Formula	Symmetry	Case	Theory	Remark	Result
monoclinic BaSn$_3$S$_4$	P2$_1$/c	temperature: 300	r2SCAN+rVV10	-	lattice contribution to the c-axis thermal conductivity at 300 K from Boltzmann transport theory at the r2SCAN level 0.74 W/(m K)
cubic Ag$_3$ZnIn	P2$_1$3	-	DFT-r2SCAN	-	incompressibility 89 GPa
orthorhombic LiNi$_2$O$_4$	Imma	-	r2SCANh	-	cell volume per atom 9 Å3/atom
orthorhombic tantalum(V) nitride	-	-	DFT-HSE06	-	calculated energy band gap 2.3 eV
orthorhombic iron(III) oxybromide (FeOBr)	Pmmn	-	r2SCAN+U	-	crystal density 4.47 g/cc; decomposition energy ΔE$_d$ (compound minus competing phases) 11 meV atom⁻¹
hexagonal Li$_8$CoO$_6$	P6$_3$cm	-	r2SCAN+U	-	cell volume per atom 9 Å3/atom
orthorhombic holmium chromite (HoCrO$_3$)	Pnma	-	Boltzmann equation in r2SCAN	without scattering by spins	ratio of maximum to minimum directional lattice thermal conductivity at 300 K from the Boltzmann transport equation with the r2SCAN functional 1.11; lowest directional κ$_L$ at 300 K (r2SCAN) 8.87 W/(m K); lattice thermal conductivity (κ$_{xx}$ + κ$_{yy}$ + κ$_{zz}$)/3 at 300 K (r2SCAN, BTE) 9.28 W/(m K)
AgIn2AsTe2	I-4m2	-	DFT-r2SCAN	without scattering by electrons	lattice thermal conductivity along the a axis at 300 K from the Boltzmann transport equation with r2SCAN 2.88 W/(m K); lattice contribution to the thermal conductivity along b at 300 K (Boltzmann transport, r2SCAN meta-GGA) 2.88 W/(m K); lattice contribution to the c-axis thermal conductivity at 300 K from Boltzmann transport theory at the r2SCAN level 1.72 W/(m K); isotopically pure average lattice thermal conductivity at 300 K (r2SCAN, BTE) 2.50 W/(m K); LTC in the direction of easiest heat flow at 300 K from the phonon Boltzmann equation at the r2SCAN level 2.88 W/(m K)